Simulation summary

r2SCAN gives K2ReI6 (Fm-3m) (remark: not the ground state) an incompressibility of 12 GPa.